r2SCAN gives Nb2Fe3Sn (P63/mmc) a nearest-neighbour Fe–Fe distance of 2.35 angstrom, a Fe–Sn nearest-neighbor distance of 2.61 angstrom and a Nb–Sn nearest-neighbor distance of 2.93 angstrom.
r2SCAN+rVV10 gives CaPdSb2 (Cmcm) a Pd–Sb nearest-neighbor distance of 2.59 angstrom and a Ca–Sb nearest-neighbor distance of 3.33 angstrom.
r2SCAN+U predicts that Li<sub>4</sub>Ni<sub>3</sub>O<sub>16</sub>Sn<sub>2</sub>Ti<sub>3</sub> (P1) has a Li–O nearest-neighbor distance of 1.78 angstrom, a Ni–O nearest-neighbor distance of 1.85 angstrom, a Ti–O nearest-neighbor distance of 1.92 angstrom and a Sn–O nearest-neighbor distance of 2.02 angstrom.
r2SCAN gives C<sub>2</sub>Cl<sub>3</sub>Gd<sub>4</sub> (Pnma) a Gd–C nearest-neighbor distance of 2.42 angstrom and a Gd–Cl nearest-neighbor distance of 2.68 angstrom.
r2SCAN predicts that ordered Pt<sub>2</sub>Ga<sub>0.5</sub>Al<sub>0.5</sub> (Cmcm) has a Pt–Al nearest-neighbor distance of 2.54 angstrom and a Pt–Ga nearest-neighbor distance of 2.65 angstrom.
r2SCAN+rVV10 gives TlMnSbS3 (P21/m) a Mn–S nearest-neighbor distance of 2.39 angstrom, a Sb–S nearest-neighbor distance of 2.45 angstrom and a Tl–S nearest-neighbor distance of 3.13 angstrom.
r2SCAN gives Au<sub>2</sub>MgY<sub>3</sub> (P4/mmm) an Y–Au nearest-neighbor distance of 3.04 angstrom and an Y–Mg nearest-neighbor distance of 3.33 angstrom.
r2SCAN gives Tm5NiPb3 (P63/mcm) a Tm–Ni nearest-neighbor distance of 2.68 angstrom and a Tm–Pb nearest-neighbor distance of 3.12 angstrom.